DFT results

Calculations on the reaction AlH(CH3)Cl* → AlH(CH3)* + Cl* on Al/Ni-terminated NiAl(110) with harmonic transition-state theory on RPBE//rev-vdW-DF2 yield a log10 of the forward rate constant in s⁻¹ at 200 °C of 6.3, a log10 of the forward rate constant in s⁻¹ at 300 °C of 7.4, a log10 of the forward rate constant in s⁻¹ at 400 °C of 8.3, a log₁₀(k_−1/s⁻¹), reverse step, per site with θ = 1 for each reacting adsorbate, T = 300 °C of 11.3 and a log10 of the reactive sticking coefficient at 300 °C of -0.3.
Calculations on the reaction C2H5* → CH3CH* + H* on Co/Si-terminated CoSi(100) with harmonic transition-state theory on RPBE//rev-vdW-DF2 yield a log10 of the forward rate constant in s⁻¹ at 200 °C of 8.1, a log10 of the forward rate constant in s⁻¹ at 300 °C of 9.0, a log10 of the forward rate constant in s⁻¹ at 400 °C of 9.6 and a log₁₀(k_−1/s⁻¹), reverse step, per site with θ = 1 for each reacting adsorbate, T = 300 °C of 12.7.